HISS gives interstitial H near the interface of amorphous Al2O3 on amorphous Si3N4 (2.3 Å into the amorphous Si3N4 from interface 2, bonded to 1 N at charge +1, bonded to 1 Si at charge -1) (remark: one site in one model; the same calculation in HSE06 missed its lab check) a (+1/-1) charge transition level above the a-Si<sub>3</sub>N<sub>4</sub> VBM of 2.84 eV.
TASK gives interstitial C near the interface of SiO2 on Si3N4 (1.3 Å into the amorphous SiO2 from interface 2, bonded to 1 N + 1 O + 1 Si at charge +2, bonded to 1 O + 2 Si at charge -2) (remark: one site in one model; the same calculation in HSE06 missed its lab check) a (-1/-2) charge transition level above the a-Si<sub>3</sub>N<sub>4</sub> VBM of 3.34 eV.